{"compound": "cyclo[CH(SiH)CHCHCHCH]* decomposition to (Cp)* and SiH* over Si-terminated HfSi(210) (indexed with b < c < a)", "method": "rev-vdW-DF2", "remark": "not checked against measurements", "reaction energy (each species adsorbed separately) [eV]": -0.45}
{"compound": "reaction Ru(cyclo[C(CHCH3)CHCHCHCH])(dmpd)* → Ru(dmpd)* + cyclo[C(CHCH3)CHCHCHCH]* on Ru(0001)", "system": "dmpd: 2,4-dimethylpentadienyl", "method": "harmonic transition-state theory on RPBE//rev-vdW-DF2", "remark": "an adsorbate's ring lies on the surface, and has nearly left its metal", "log10 of the forward rate constant in s⁻¹ (200 °C)": 8.1, "log10 of the forward rate constant in s⁻¹ (300 °C)": 9.0, "log10 of the forward rate constant in s⁻¹ (400 °C)": 9.7}
{"compound": "the aqueous cleavage of the Si-N bond of SiF3-N(SiH3)2 (a cluster model of silicon nitride) by H3PO4 with H3O⁺", "system": "3 further explicit waters, etchant at 1 mol/L, its parts already together, associative path", "method": "ωB97M-V/SMD//B3LYP-D4", "remark": "this method missed its lab check; the change with temperature is unreliable; ωB97M-V's Si-N barriers are far below those from measured etch rates", "Gibbs energy barrier at 80 °C (largest rise from the reactants or any minimum reached first) [kJ/mol]": 55.7, "log10 of the Eyring rate per bond in s⁻¹ (80 °C, 1 mol/L of preassociated etchant)": 4.6, "Gibbs energy barrier at 160 °C (largest rise from the reactants or any minimum reached first) [kJ/mol]": 73.1, "log10 of the Eyring rate per bond in s⁻¹ (160 °C, 1 mol/L of preassociated etchant)": 4.1}
{"compound": "β-gallia", "system": "defect pair of F substituting for O and a Ga vacancy defect, CN(Ga site) = 4 O at 1.84 Å on average, CN(O site) = 3 Ga at 1.91 Å on average, total moment 3 μ_B in the +1 charge state and 2 μ_B in the 0 charge state, using the metastable structure of the +1 charge state", "method": "HISS", "remark": "such values missed their lab check", "emission width at 0 K (electron capture at charge +1) [eV]": 0.54}
{"compound": "a 5-atom Ti cluster on monolayer MoTe2", "system": "unreacted with the surface", "method": "DFT-PBEsol", "remark": "the same calculation in r2SCAN+rVV10 missed its lab check; the program warned about an electronic state; the flat form isn't level", "energy of the heaped or upright form less the flat-lying form [eV]": -1.21}
{"compound": "single adatom of Co on the Pt(111) substrate capped with one pseudomorphic Cu layer", "method": "transition-state theory on RPBE with r²SCAN+rVV10's prefactor", "remark": "not checked against measurements; it's partly embedded in the top layer; the added element's arrangement is assumed; only a scale, as the barrier is under 3 kT", "rate per path of hopping in the easiest direction (25 °C) [s⁻¹]": 6.6e+11, "rate per path of hopping in the easiest direction (100 °C) [s⁻¹]": 9.7e+11, "rate per path of hopping in the easiest direction (250 °C) [s⁻¹]": 1.5e+12, "rate per path of hopping in the easiest direction (400 °C) [s⁻¹]": 1.9e+12}
{"compound": "aluminum nitride (AlN)", "system": "defect pair of Be substituting for Al and Sc substituting for Al, charge -1, atom: Be with 4 N at 1.78 to 1.92 Å, part of the defect", "method": "r²SCAN ΔSCF", "remark": "such values missed their lab check, which had only other elements", "core-level Be 1s binding-energy shift (relative to Be on Al's site at charge -1) [eV]": 0.00}
{"compound": "the reaction SiH3CH3* → CH3* + SiH3* on Si-terminated NbSi2(10-12) precovered with 16.3 F per nm²", "system": "1.53 nm² cell", "method": "harmonic transition-state theory on rev-vdW-DF2", "remark": "this method missed its lab check on clean surfaces' barriers; the layer has a lower arrangement that the search missed; the surface itself rearranges; the layer rearranges into a higher form than its reference, and a lower one may exist; may include a further rebuilding of the surface; a lower path, on which other bonds change too, may exist", "log10 of the reaction probability per collision from the gas (300 °C, if the layer doesn't block it)": -42.0}
{"compound": "amorphous indium zinc oxide with an atomic In:Zn ratio of 5:1", "system": "O atom (bonded to 3 In; 3.06 Å from the defect) at interstitial H (charge +1; as a hydroxyl; nearest metals Zn at 2.4 Å, In at 2.6 Å, In at 2.7 Å, In at 2.8 Å and Zn at 2.8 Å)", "method": "DFT (r2SCAN)", "remark": "such values missed their lab check; a learned potential made the glass; the sign means little, as η is near 1", "quadrupole coupling C_Q of ¹⁷O [MHz]": 2.90, "field-gradient asymmetry η": 0.93}
{"compound": "alpha-aluminium oxide", "system": "defect pair of C substituting for O and Zn substituting for Al, most stable configuration of each charge state", "method": "hybrid DFT (HSE06)", "remark": "the supercell may bias an open shell's anisotropy; its two charges lie on unlike sites or axes; not checked against measurements", "transition level above the valence band top at a hydrostatic volume change of -1.5% (+1/-1) [eV]": 3.414, "transition level above the valence band top at a hydrostatic volume change of +1.5% (+1/-1) [eV]": 3.372, "transition level above the valence band top at -2% biaxial strain in the (001) plane (+1/-1) [eV]": 3.273, "transition level above the valence band top at +2% biaxial strain in the (001) plane (+1/-1) [eV]": 3.293, "transition level above the valence band top at -1% strain under uniaxial stress along [100] in the most favourable orientation (+1/-1) [eV]": 3.394, "transition level above the valence band top at +1% strain under uniaxial stress along [100] in the most favourable orientation (+1/-1) [eV]": 3.410}
{"compound": "gaseous Si2Cl6", "system": "name: hexachlorodisilane (HCDS)", "method": "binary-encounter-Bethe (BEB) theory on G0W0 levels//ωB97X-D3(BJ)", "remark": "not checked against measurements", "electron energy at the peak of the ionization cross section [eV]": 68}
{"compound": "amorphous gallium zinc oxide with an atomic Ga:Zn ratio of 5:1", "system": "O atom (bonded to 3 Ga; 3.25 Å from the defect) at an O vacancy with one H 3.9 Å away (charge -1; as H on metal; the missing O was bonded to 2 Ga and 2 Zn; the metals nearest to the vacant site are Ga at 1.4 Å, Ga at 1.7 Å, Ga at 2.1 Å, Ga at 3.0 Å and Ga at 3.6 Å)", "method": "DFT (r2SCAN)", "remark": "not checked against measurements; a learned potential made the glass; metals trap two of the electrons; without the cell's charged background, about 0.2 eV higher per unit of positive charge; with the core hole its sign may differ", "initial-state O 1s binding-energy shift (relative to its element's mean in the defect-free film) [eV]": -0.69, "initial-state O 1s binding-energy shift (relative to the same atom without the defect) [eV]": -0.60}
{"compound": "Mo2C", "space_group": "Pbcn", "system": "Pt migration by the vacancy mechanism, on Mo's site, paired with a vacancy of Mo, axes a < c < b", "method": "DFT (r2SCAN)", "remark": "not checked against measurements; activation energies built on it missed their lab check", "migration barrier (along [001]) [eV]": 2.77, "upper bound on the migration barrier (within the (010) plane) [eV]": 2.79, "upper bound on the migration barrier (in all three dimensions) [eV]": 2.96, "top of the highest hop in which the guest moves (above the lowest guest-vacancy pair) [eV]": 2.16}
{"compound": "GeO₂ layer on the (001) surface of germanium", "system": "Ge atom (bonded to 2 O at 1.75 to 2.04 Å and 2 Ge at 2.43 to 2.45 Å; 2.5 Å from the defect's centre; 1.0 Å into the Ge from the interface) at interstitial H (charge +1; 0.1 Å into the amorphous GeO2 from the interface) in a stack", "method": "HSE06 ΔSCF", "remark": "atoms' shifts narrowly missed their lab check; one small model of the interface", "core-level Ge 2p binding-energy shift (relative to the same atom without the defect) [eV]": 0.75}
{"compound": "magnesia (MgO)", "space_group": "Fm-3m", "system": "struck O lattice atom, 184-atom simulation box at 0 K, one trajectory at recoil energy 81 eV, 6 bonded Mg neighbours, knock-on along [0.63 1 -0.58] at 40° to the direction towards one of them, Mg atom 3.5 Å forward along the recoil axis and 0.9 Å off it", "method": "r²SCAN molecular dynamics", "distance of the struck atom from its site (at 312.9 fs) [Å]": 4.68}
{"compound": "F-terminated wurtzite ZnO(10-10) with 11.9 F/nm²", "system": "ligand transfer F* + AlF(CH3)2 → CH3* + AlF2(CH3), which hands CH3 to a top Zn atom (originally bonded to 4 F and 1 O), 1.34 nm² supercell", "method": "RPBE//r²SCAN+rVV10", "remark": "not checked against measurements; the surface is metastable, as it has a lower form", "adsorption energy before reaction (negative if bound) [eV]": -0.49, "reaction energy (from the separated reactants to the separated products) [eV]": -0.41, "reaction energy (from the separated reactants to the adsorbed products, before desorption) [eV]": -0.79, "desorption energy of the gaseous product [eV]": 0.38, "reaction energy (from the separated reactants to the separated products, in the surface's lowest form found) [eV]": -0.66}